DFT results

r2SCAN+U gives CuGaO3 (R-3) a volume per atom of 9.6 Å^3/atom.